First-principles data

the reaction Rh(CH2CHCH2)(CO)2* → Rh(CH2CHCH2)(CO)* + CO* on Rh(211) precovered with 7.5 CO per nm², 1.07 nm² cell
functional: harmonic transition-state theory on r²SCAN+rVV10//rev-vdW-DF2
remark: the same calculation in rev-vdW-DF2 missed its lab check on clean surfaces' barriers; the slab's lower magnetic state isn't used; may be too fast, as any rise to the separated fragments isn't counted
log10 of the reaction probability per collision from the gas (300 °C, if the layer doesn't block it): 0.0

reaction TiI4* → TiI3* + I* on Al-terminated γ-TiAl(110) precovered with 8.8 CH3 per nm², 1.37 nm² cell
functional: harmonic transition-state theory on rev-vdW-DF2
remark: this method missed its lab check on clean surfaces' barriers; the layer has a lower arrangement that the search missed; the surface itself rearranges; counts from the reactant's rearranged layer; the search may have missed a lower arrangement of the layer; may include a further rebuilding of the surface; the layer is metastable; any barrier to entering the layer is left out; may be too fast, as any rise to the separated fragments isn't counted; DFT didn't follow the whole path
log10 of the reaction probability per collision from the gas (300 °C, if the layer doesn't block it): -3.3

reaction Ru(Me-amd)2(CO)2* → Ru(Me-amd)2(CO)* + CO* on Ru(10-15) precovered with 11.8 H per nm², 1.69 nm² cell, Me-amd: N,N'-dimethylacetamidinate
functional: harmonic transition-state theory on optB88-vdW//rev-vdW-DF2
remark: the same calculation in rev-vdW-DF2 missed its lab check on clean surfaces' barriers; any barrier to entering the layer is left out; DFT didn't follow the whole path; may be too fast, as any rise to the separated fragments isn't counted
log10 of the reaction probability per collision from the gas (300 °C, if the layer doesn't block it): 0.0

bond-breaking step NH<sub>3</sub>* → NH<sub>2</sub>* + hydrogen adatom on molybdenum (321) with a preadsorbed N(CH<sub>3</sub>)<sub>2</sub> density of 3.6 nm⁻², 1.11 nm² cell
functional: harmonic transition-state theory on r²SCAN+rVV10//rev-vdW-DF2
remark: the same calculation in rev-vdW-DF2 missed its lab check on clean surfaces' barriers; any barrier to entering the layer is left out
log10 of the reaction probability per collision from the gas (300 °C, if the layer doesn't block it): -1.2

SiH<sub>2</sub>I<sub>2</sub>* scission to SiHI<sub>2</sub>* + H* on Si-terminated RhSi (011) (MnP structure type, axis convention b < a < c) precovered by 8.8 Cl nm⁻², 1.58 nm² cell
functional: harmonic transition-state theory on rev-vdW-DF2
remark: this method missed its lab check on clean surfaces' barriers; any barrier to entering the layer is left out; no saddle, and the path may rise further
log10 of the reaction probability per collision from the gas (300 °C, if the layer doesn't block it): -3.0

dissociation of adsorbed AlI<sub>3</sub> into adsorbed AlI<sub>2</sub> and I on Al/Ir-terminated IrAl(110) with 3.9 preadsorbed Al atoms per nm², 1.02 nm² cell
functional: harmonic transition-state theory on r²SCAN+rVV10//rev-vdW-DF2
remark: the same calculation in rev-vdW-DF2 missed its lab check on clean surfaces' barriers; may be too fast, as any rise to the separated fragments isn't counted
log10 of the reaction probability per collision from the gas (300 °C): 0.0

dissociation of adsorbed Si<sub>3</sub>H<sub>8</sub> into adsorbed SiH<sub>3</sub>SiH<sub>2</sub> and SiH<sub>3</sub> on the Si-terminated (112) surface of tetragonal MoSi<sub>2</sub> carrying 14.5 F atoms per nm², 1.24 nm² cell
functional: harmonic transition-state theory on r²SCAN+rVV10//rev-vdW-DF2
remark: the same calculation in rev-vdW-DF2 missed its lab check on clean surfaces' barriers; the layer has a lower arrangement that the search missed; the surface itself rearranges; counts from the reactant's rearranged layer; may include a further rebuilding of the surface; no saddle, and the path may rise further
log10 of the reaction probability per collision from the gas (300 °C, if the layer doesn't block it): -22.0

Al(CH<sub>3</sub>)<sub>3</sub>* → Al(CH<sub>3</sub>)<sub>2</sub>* + CH<sub>3</sub>* step on Al-terminated RuAl(100) already holding 11.2 CO* per nm², 1.07 nm² cell
functional: harmonic transition-state theory on optB88-vdW//rev-vdW-DF2
remark: the same calculation in rev-vdW-DF2 missed its lab check on clean surfaces' barriers; the surface itself rearranges; the layer rearranges into a higher form than its reference, and a lower one may exist; the path may rise further; only an estimate, as no saddle converged
log10 of the reaction probability per collision from the gas (300 °C, if the layer doesn't block it): -45.6

the reaction BH3* → BH2* + H* on Ir(111) precovered with 1.9 acac per nm², 1.61 nm² cell, acac: acetylacetonate
functional: harmonic transition-state theory on r²SCAN+rVV10//rev-vdW-DF2
remark: the same calculation in rev-vdW-DF2 missed its lab check on clean surfaces' barriers; any barrier to entering the layer is left out; the saddle is mainly another motion than the bond's breaking; further bonds break past the saddle
log10 of the reaction probability per collision from the gas (300 °C, if the layer doesn't block it): 0.0

formation of Al(C<sub>2</sub>H<sub>5</sub>)<sub>2</sub>* and C<sub>2</sub>H<sub>5</sub>* from Al(C<sub>2</sub>H<sub>5</sub>)<sub>3</sub>* on the Al/Co-terminated (110) facet of CoAl already carrying 17.6 Co adatoms per nm², 0.91 nm² cell
functional: harmonic transition-state theory on r²SCAN+rVV10//rev-vdW-DF2
remark: the same calculation in rev-vdW-DF2 missed its lab check on clean surfaces' barriers; the barrier may be far too high, as the path may not begin at the reactant's lowest pose; the energy of spin polarization is rev-vdW-DF2's; the barrier may be far too high, as the top wasn't joined to the reactant; the barrier may be too low, as DFT didn't follow the whole path; no saddle, as the path falls straight to the products; the slab's lower magnetic state isn't used; may be too fast, as any rise to the separated fragments isn't counted
log10 of the reaction probability per collision from the gas (300 °C): 0.0

the reaction SiH2I2* → SiH2I* + I* on Si-terminated IrSi(011) (axes b < a < c) precovered with 19.1 Ir per nm², 1.57 nm² cell
functional: harmonic transition-state theory on RPBE//rev-vdW-DF2
remark: the surface itself rearranges; the saddle is mainly another motion than the bond's breaking
log10 of the reaction probability per collision from the gas (300 °C): -4.0

Si<sub>2</sub>Cl<sub>6</sub>* → 2 SiCl<sub>3</sub>* on Cl-precovered, Si-terminated CoSi<sub>2</sub>(111) (8.1 Cl nm⁻²), 1.12 nm² cell
functional: harmonic transition-state theory on r²SCAN+rVV10//rev-vdW-DF2
remark: the same calculation in rev-vdW-DF2 missed its lab check on clean surfaces' barriers; the barrier may be too high, as the path starts above the reactants' lowest state; the layer rearranges into a higher form than its reference, and a lower one may exist; only an estimate, as no saddle converged; may be too fast, as any rise to the separated fragments isn't counted; further bonds break past the saddle
log10 of the reaction probability per collision from the gas (300 °C, if the layer doesn't block it): -56.1

the reaction Cu(Me-amd)* → Cu* + Me-amd* on Al-terminated θ-CuAl2(001) precovered with 21.9 Cu per nm², 1.46 nm² cell, Me-amd: N,N'-dimethylacetamidinate
functional: harmonic transition-state theory on RPBE//rev-vdW-DF2
remark: the layer has a lower arrangement that the search missed; the barrier may be too high, as the path starts above the reactants' lowest state; the surface itself rearranges; counts from the reactant's rearranged layer; the top may be too high, as its layer is in a higher form than the reactant's; the layer is metastable; may be too fast, as any rise to the separated fragments isn't counted
log10 of the reaction probability per collision from the gas (300 °C): 0.0

the reaction Ti(CH3)2Cp2* → Ti(CH3)2(Cp)* + (Cp)* on Si-terminated C54-TiSi2(111) precovered with 13.2 H per nm², 1.82 nm² cell
functional: harmonic transition-state theory on rev-vdW-DF2
remark: this method missed its lab check on clean surfaces' barriers; the layer has a lower arrangement that the search missed; the surface itself rearranges; counts from the reactant's rearranged layer; the top may be too high, as its layer is in a higher form than the reactant's; the search may have missed a lower arrangement of the layer; may include a further rebuilding of the surface; a lower path may have been missed; may be too fast, as any rise to the separated fragments isn't counted
log10 of the reaction probability per collision from the gas (300 °C, if the layer doesn't block it): -15.3

the reaction AlCl3* → AlCl2* + Cl* on Al/Ni-terminated NiAl(110) precovered with 3.2 CH2CHCH2 per nm², 0.94 nm² cell
functional: harmonic transition-state theory on r²SCAN+rVV10//rev-vdW-DF2
remark: the same calculation in rev-vdW-DF2 missed its lab check on clean surfaces' barriers; the surface itself rearranges; any barrier to entering the layer is left out; may be too fast, as any rise to the separated fragments isn't counted
log10 of the reaction probability per collision from the gas (300 °C, if the layer doesn't block it): 0.0

reaction SiH3N(CH3)2* → N(CH3)2* + SiH3* on Ni-terminated δ-Ni2Si(100) (axes b < a < c) precovered with 2.9 CH2CHCH2 per nm², 1.05 nm² cell
functional: harmonic transition-state theory on rev-vdW-DF2
remark: this method missed its lab check on clean surfaces' barriers; the barrier may be too high, as the path starts above the reactants' lowest state; the layer rearranges into a higher form than its reference, and a lower one may exist; may be too fast, as any rise to the separated fragments isn't counted
log10 of the reaction probability per collision from the gas (300 °C, if the layer doesn't block it): -3.3